Calculated properties

[rMS-RPBEl] MgZr₃Rh₄ (No. 166), neutral Mg antisite on the Rh site (Mg(Rh)) (14-fold site), 32-atom cell, chemical potentials of the pure elements (remark: doubtful: it includes the strain energy of another functional's geometry): formation enthalpy = 1.79 eV